With vdW-DF-cx, we obtain for CuSbSe [Pnma] a net moment of 0.00 μB/atom.
With r2SCAN, we obtain for Fe₂CoB₂ [P4/mbm, tetragonal] a net moment of 1.25 μB/atom.
Calculations on La₂Co₃ [Cmce, orthorhombic] with r2SCAN yield a net moment of 0.00 μB/atom.
Calculations on Ruddlesden–Popper Sr₄Ti₃O₁₀ with r2SCAN+U+rVV10 yield a net moment of 0.00 μB/atom.
With rev-vdW-DF2, we obtain for TeCl [C2/m, monoclinic] a net moment of 0.00 μB/atom.
With r2SCAN, we obtain for BaAg2In5 [Immm] a net moment of 0.00 μB/atom.
With r2SCAN+rVV10, we obtain for Hg₃AsBr₃ [P3̄m1, trigonal] a net moment of 0.00 μB/atom.
Calculations on K₂TeS₄ [P1, triclinic] with r2SCAN+rVV10 yield a net moment of 0.00 μB/atom.